Simulation summary

CH3CH2CH3(a) → CH3CH2CH2(a) + H(a) on the Si-terminated (10-12) face of TaSi2 was studied in rev-vdW-DF2, where its C-H distance in the transition state (breaking bond) equals 1.70 Å, its magnitude of the transition state's imaginary frequency (rigid slab) equals 775 cm-1, its net Bader charge on the adsorbate in the transition state equals -0.52 e and its zero-point correction to the forward barrier equals -0.15 eV.

Within r2SCAN, an O vacancy with added F near the interface of amorphous HfO2 on amorphous InGaZnO4 (1.0 Å into the amorphous InGaZnO4 from interface 1) (remark: one site in one model; includes a wider rearrangement of the stack; a lower structure may be missing; not checked against measurements) is found to have a passivation reaction energy (negative if exothermic) exchanging atoms with F2 molecules (Fermi level at mid-gap of amorphous InGaZnO4) of -2.94 eV and a passivation reaction energy (negative if exothermic) from HF, releasing 1/2 H2 (Fermi level at mid-gap of amorphous InGaZnO4) of -0.13 eV.

gaseous W(CO)5(NH3) (name: amminepentacarbonyltungsten) was studied in ωB97X-D3(BJ), where its largest C-W-N angle equals 180 degrees.

Within r2SCAN ΔSCF on r2SCAN+rVV10 geometries, a Mo atom (bonded to 2 O and 2 Cl, and to N of the surface) of intact adsorbed MoO2Cl2 on bare TiN(100) (coverage 0.86 per nm²) (remark: not checked against measurements; less sure for a transition metal in a compound) is found to have a core-level Mo 3d5/2 binding-energy shift (relative to Mo bonded to 2 O and 2 Cl in gaseous MoO2Cl2, after adding the adsorbate-free surface's work function) of -7.75 eV, an initial-state part of the Mo 3d5/2 shift (relative to Mo bonded to 2 O and 2 Cl in gaseous MoO2Cl2, after adding the adsorbate-free surface's work function) of -3.69 eV and a final-state (screening) part of the Mo 3d5/2 shift (relative to Mo bonded to 2 O and 2 Cl in gaseous MoO2Cl2, after adding the adsorbate-free surface's work function) of -4.06 eV.

Within HSE06 (relaxed in HSE06), N on O's site in amorphous In-Ga-Zn oxide (In:Ga:Zn = 3:2:1) (at an O site originally bonded to Ga at 1.86 Å, Ga at 1.95 Å, In at 2.15 Å) (remark: a learned potential made the glass; not checked against measurements, and a related check on crystals missed; one site in one model) is found to have an effective correlation energy U of 0.18 eV.

Within RPBE, S occupying Ru sites at the coincidence-lattice interface of RuAl(110) against Si-terminated SiC(111) of the 3C polytype (one solute atom per 1.64 nm², matched at 13:20 surface cells, rotated by 16.1°, SiC strained by 0.8% and -1.3%) (remark: not checked against measurements; an idealized interface, with no sites tried inside the SiC) is found to have a segregation energy from a substitutional site in bulk RuAl (negative if bound) (most stable site) of -1.33 eV.

SiHF3 on Mo(110) was studied in optB88-vdW//rev-vdW-DF2 (remark: the same calculation in rev-vdW-DF2 missed its lab check on binding energies; some starts fell apart, so it may be short-lived), where its harmonic free energy of adsorption at 10 Pa (200 °C) equals 0.81 eV, its harmonic free energy of adsorption at 10 Pa (300 °C) equals 1.02 eV and its harmonic free energy of adsorption at 10 Pa (400 °C) equals 1.23 eV.

The reaction NH3(g) → NH2* + H* (dissociative adsorption) at facing atoms of two dimer rows (bare Si and bare Si) on clean Si(001)-(2×1) surface (2.36 nm² cell) was studied in rev-vdW-DF2//r2SCAN+rVV10 (remark: not checked against measurements; the path was followed in a higher electronic state), where its reaction energy (from the separated reactants to the product) equals -1.75 eV.

Within B3LYP-D4/C-PCM with no outer waters, the uncharged aqueous species [Co(H2PO4)2(H2O)4] (octahedral, quartet, ligand bound by 2 phosphoryl O, protonated at phosphoryl O ×4; ligand, in any protonation state: phosphate) is found to have a shortest bond length from Co to the ligand's phosphoryl O of 2.093 Å, a longest bond length from Co to the ligand's phosphoryl O of 2.113 Å, a shortest bond length from Co to water of 2.130 Å and a longest bond length from Co to water of 2.158 Å.

Within PBEsol on r2SCAN+rVV10 geometries, a free-standing (001) film of 3 cation layers cut from polar orthorhombic (Pca21) Hf0.5Zr0.5O2 (polar axis c, Hf and Zr in alternate planes, with 1 × (OH⁻ added on the positive face and H⁺ added on the negative face) per 26 Å² cell) (remark: not checked against measurements; sensitive to the arrangement of H) is found to have a vacuum level at the polarization's positive face minus that at its negative face of -0.23 eV.

the gas-phase dissociative electron attachment e⁻ + SiMeI → SiMe + I⁻ was studied in r2SCAN-D4//ωB97X-D3(BJ) (remark: not checked against measurements), where its thermochemical threshold energy at 0 K equals 0.07 eV.

Within r2SCAN+rVV10, a surface N atom (bonded to H and 2 Si; 3.5 Å below the adsorbate-free surface's top heavy atom) beside reacted MoF6 (split into F5Mo (on N) and F (on Si)) on amorphous Si3N4 surface with 4.3 NH2 and 4.3 NH groups per nm² (coverage 0.86 per nm²) (remark: one small patch, and a learned potential made the glass; the surface is metastable, as it has a lower form; other products may be lower) is found to have a bond length N-H of 1.02 Å and a bond length N-Si of 1.74 Å.

Within a mean-field microkinetic model on optB88-vdW//rev-vdW-DF2 (worse than guessing on published processes), thermal ALD of RhSi on Si-terminated MnP-type RhSi(011) (axes b < a < c) from [RhCl(CO)2]2, then SiHCl3, then H2 (doses: 10 Pa for 2 s then 100 Pa for 10 s then 100 Pa for 10 s, with 5 s purges) (remark: this model missed its lab check; growth from the precursor alone may be false; the model has no sink for the precursor's carbon, so any that stays limits growth; saturation is unsure, as dense layers rebuild the surface; self-limited growth, off the film's composition) is found to have a net Rh growth per cycle (200 °C) of 4.3 atoms/nm², a net Si growth per cycle (200 °C) of 0.011 atoms/nm², a net Rh growth per cycle (300 °C) of 6.7 atoms/nm² and a net Si growth per cycle (300 °C) of 0.27 atoms/nm².

Within r2SCAN, Ge on Si's site next to a vacancy of Si in 4H-SiC (space group P63mc) (in the lowest form on its migration path) (remark: a rival form or path lies close; the pair may not be bound; the supercell may bias an open shell's anisotropy; not checked against measurements) is found to have a lowest principal value of the elastic dipole (positive if it expands the crystal) (charge 0) of -21.2 eV, a middle principal value of the elastic dipole (positive if it expands the crystal) (charge 0) of -9.7 eV and a highest principal value of the elastic dipole (positive if it expands the crystal) (charge 0) of 6.1 eV.

Within r2SCAN, Pca21-phase ZrO2 with tin on 6.25% of its cation sites and charge-uncompensated vacancies on 3.12% of its O sites (stress-free, one quasi-random Zr30Sn2O62 cell, uniform polarization reversal with the polar and spacer layers swapping roles) (remark: not checked against measurements) is found to have a switching barrier of 52.3 meV per formula unit, an energy of the reversed state relative to the start, with the dopants left in place of 41.7 meV per formula unit and a spontaneous polarization (half the charge switched along c) of 45.2 μC/cm².

wurtzite AlN co-doped with Mg (25% of cation sites) and Ge (25% of cation sites) (stress-free, one quasi-random Al24Mg12Ge12N48 cell) was studied in LDA (remark: the same calculation in r2SCAN+rVV10 missed its lab check), where its electromechanical coupling kt² equals 6.3 %.

Within RPBE//r2SCAN+rVV10, the reaction Hf* + 4 Cl* + 2 CH4(g) → Hf vacancy + HfCl2(CH3)2(g) + 2 HCl(g) at a top Hf atom (originally bonded to 4 O and 3 Cl) on chlorinated monoclinic HfO2(-111) surface at a Cl coverage of 9.2 nm⁻² (1.31 nm² cell) (remark: r2SCAN+rVV10 missed its lab check on which materials etch; includes the strain of a crowded layer; may include a rearrangement of the surface) is found to have an overall reaction energy per atom removed of 1.69 eV.

perovskite SrTiO3 with 3 Ba for Sr in 4 formula units (lowest arrangement found, (001) film at 0% biaxial strain, space group Pm, pseudocubic axes a ≤ b, single domain at 0 K and fixed strain) was studied in LDA (remark: the same calculation in r2SCAN+rVV10 missed its lab check; functionals disagree over twofold along one direction; for one orientation of the dopants; the cell is polar, so this may be a frozen ferroelectric's response; omits the quantum motion that keeps real SrTiO3 non-polar), where its lowest principal static permittivity equals 83.5, its middle principal static permittivity equals 172 and its highest principal static permittivity equals 184.

An O atom (bonded to 1 In, 1 Ga and 2 Zn at 1.95 to 2.14 Å) in low-density non-crystalline InGaZnO4 (mass density 5.53 g/cm³) (defect-free, quenched sample 7) was studied in HSE06 on r2SCAN geometries (remark: such values missed their lab check; a learned potential made the glass), where its quadrupole coupling C_Q of ¹⁷O equals 2.06 MHz.

Within ωB97M(2)//PBE0-D3(BJ), gaseous ReF4 is found to have an energy of the broken-symmetry doublet relative to the quartet of 18.5 kJ/mol.

Within PBE0-D3(BJ), gaseous Ga(nPr)3 is found to have a dipole moment of 0.22 D, a HOMO energy of -6.77 eV, a computed HOMO-LUMO gap of 6.29 eV, a zero-point energy of 734.3 kJ/mol, a standard entropy at 298 K of 507 J/(mol K) and a harmonic wavenumber of the strongest infrared band of 3028 cm-1.

Within a collision-limit estimate on CCSD(T)//PBE0-D3(BJ), the gas-phase reaction LaFCl2 → LaCl2 + F (remark: not checked against measurements) is found to have a log10 of an upper bound on the high-pressure rate constant in s⁻¹ (200 °C) of -55.9, a log10 of an upper bound on the high-pressure rate constant in s⁻¹ (300 °C) of -43.2 and a log10 of an upper bound on the high-pressure rate constant in s⁻¹ (400 °C) of -34.4.

the elementary step Mo(HCl)(NH)Cl3* → Mo(NH)Cl3* + HCl* on the Mo/N termination of β-Mo2N(001) was studied in r2SCAN+rVV10//rev-vdW-DF2 (remark: this method puts whole depositions too far uphill; the program warned about an electronic state), where its reaction energy (each species adsorbed separately) equals -0.01 eV.

Within RPBE, N atom adsorbed on bare RuO2(110) (coverage 0.85 per nm²) (remark: the slab's magnetism is unchecked; at best metastable, as a reacted form is lower in r2SCAN+rVV10) is found to have a shortest bond from adsorbate N to surface Ru of 1.61 Å.